Computed values

A complex of a W-on-Hf substitution and a Ba-on-Hf substitution in monoclinic HfO2 (charge -1, spin 1/2, about C1 symmetry, nucleus: Ba with 8 O at 2.36 to 3.36 Å, part of the defect, 3.69 Å from the atom with the most spin) was studied in DFT-HSE06, where its quadrupole coupling constant eQV_zz/h of ¹³⁷Ba equals 111 MHz, its EFG asymmetry parameter η equals 0.77, its net spin within the atom's Voronoi cell equals -0.001 electrons and its p-orbital spin population in the atom's PAW sphere equals -0.001 electrons.